DFT results

intermetallic Ca$_{2}$Ag in P$\bar{6}$2m
functional: DFT-PBEsol
remark: doubtful
DOS within ~0.2 eV of E$_{F}$: 0.706 states/eV per atom

Zn2GeSiN4 in I-42m
functional: SCAN
m$_{h}$* (harmonic average over directions): 1.229 m0

VAu2 in Cmcm
functional: MACE-MPA-0 (machine-learned potential)
formation enthalpy: 0.02 eV per atom

RbPbCl$_{3}$ (rubidium lead chloride) in I4/mcm
functional: HISS
remark: doubtful: it includes the strain energy of another functional's geometry
total energy with respect to the R$\bar{3}$c structure: 1.06 meV atom⁻¹

Ti$_{4}$Ru$_{6}$Bi$_{2}$SbAs in Cm, (001) in-plane biaxial strain of -1%
functional: DFT-HSE06
computed smallest valence-to-conduction band gap at the same k-point: 0.838 eV

TlCdSbBr6 in P312
functional: DFT-HSE06
electron effective mass: 1.08 m0

FeB (iron boride) in Cmcm, ε_[010] = +0.5%, uniaxial
functional: DFT (LDA)
orbital contribution to the magnetic moment of the most magnetic element: 0.043 μB

intermetallic Ni$_{3}$In$_{2}$ in P$\bar{3}$m1
functional: RPA@PBEsol
remark: doubtful: it includes the strain energy of another functional's geometry
formation enthalpy: -0.01 eV per atom